{"formula": "zinc beryllium oxide (ZnBeO2)", "sg": "Pna2_1, #33", "xc": "the Bethe-Salpeter equation (on r²SCAN's bands)", "binding energy of the lowest singlet exciton by the Bethe-Salpeter equation [eV]": 0.392, "height of the first bright exciton above the lowest singlet [meV]": 0.000, "separation of the lowest singlet from the first that isn't dark [meV]": 0.000, "total oscillator strength of the first bright exciton [per nm³]": 0.49, "best-polarised oscillator strength of the first bright exciton [per nm³]": 1.5}
{"formula": "Ba5SrTa36O96", "sg": "C2", "xc": "HSE06", "theoretical band gap [eV]": 3.81}